compound  system  functional  remark  result
bare W(110)  reaction MoOF4 → MoOF3* + F* at a full inhibitor layer of acetic acid (bound by AcOH → C2H3O2* + ½ H2; 7.4 per nm²), 1.48 nm² cell  rev-vdW-DF2//r²SCAN+rVV10  not checked against measurements; an unconfirmed saddle; its electronic state is in doubt; the inhibitors move aside, over an unknown barrier; the top may be a constrained point on the way into the layer  transition-state energy referenced to the reactants at infinite separation 1.17 eV; increase in TS energy caused by the inhibitor, relative to the uninhibited surface, each at its best site 4.67 eV
a-SiO$_{2}$ (4.1 OH/nm²)  reaction Mo(cht)(CO)3 → Mo(cht)(CO)2* + CO (Mo(cht)(CO)3 = tricarbonyl(cycloheptatriene)molybdenum) at a full inhibitor layer of acetic acid (bound by AcOH + OH* → C2H3O2* + H2O; 3.4 per nm²), surface cell area 1.45 nm²  ωB97M-V//r²SCAN+rVV10  not checked against measurements; a spectator ligand has slipped on or left its metal; a structure isn't fully relaxed; from a constrained structure, not a true saddle; one patch of a glass that a learned potential made; the slab has a lower form  transition-state energy referenced to the reactants at infinite separation 1.52 eV; barrier height measured from the adsorbed state 2.33 eV; increase in TS energy caused by the inhibitor, relative to the uninhibited surface, each at its best site 1.17 eV
bare Ru(0001) slab  reaction Ru(EtCp)2 → C14H17Ru* + H* (by C-H scission; Ru(EtCp)2 = bis(ethylcyclopentadienyl)ruthenium) at a full inhibitor layer of chlorotrimethylsilane (bound by SiMe3Cl → SiC3H8Cl* + ½ H2; 1.9 per nm²), less one molecule per cell,, surface cell area 1.57 nm²  rev-vdW-DF2//r²SCAN+rVV10  not checked against measurements; an unconfirmed saddle; the inhibitors move aside, over an unknown barrier; the reference layer relaxed to a lower form  transition-state energy referenced to the reactants at infinite separation -0.89 eV; barrier height measured from the adsorbed state 0.51 eV; increase in TS energy caused by the inhibitor, relative to the uninhibited surface, each at its best site 0.95 eV
amorphous Al2O3 with 7.2 OH per nm²  reaction [C6H6N]* + MoOF4 → F* + [C6H6N]MoOF3 at a full inhibitor layer of aniline (bound by aniline + OH* → C6H6N* + H2O; 4.5 per nm²), 1.11 nm² cell  r²SCAN+rVV10  not checked against measurements; from a constrained structure, not a true saddle; one patch of a glass that a learned potential made; the slab has a lower form; the top may be a constrained point on the way into the layer  transition-state energy referenced to the reactants at infinite separation 0.28 eV
NH$_{2}$/NH-terminated amorphous Si$_{3}$N$_{4}$ (4.3 NH$_{2}$/nm², 4.3 NH/nm²)  reaction [C2H3O2]* + MoO2(acac)2 → acac* + [C2H3O2]MoO2(acac) (MoO2(acac)2 = bis(acetylacetonato)dioxomolybdenum) at a full inhibitor layer of acetic acid (bound by AcOH + NH2* → C2H3O2* + NH3; 4.3 per nm²), surface cell area 1.16 nm²  HSE06-D3(BJ)//r²SCAN+rVV10  not checked against measurements; a higher saddle may lie on the way; from a constrained structure, not a true saddle; its edge-sharing tetrahedra may be unusually reactive; one patch of a glass that a learned potential made; the slab has a lower form  transition-state energy referenced to the reactants at infinite separation 2.35 eV; barrier height measured from the adsorbed state 3.46 eV